Simulation summary

Q: What does r2SCAN, from the optical spectrum give for cubic LaHfN2 (space group #227)?
A: The plasma frequency of the conduction electrons is 4.75 eV.